Formula & Space group & Functional & Remark & Result \\
\hline
CdSrICl3 & R3m & DFT-r2SCAN & without LO-TO splitting & highest optical phonon frequency at Γ 219 1/cm \\
Ru4NiPt3P4 & P-43m & HSEsol & - & volume per atom 13.6 Å³/atom \\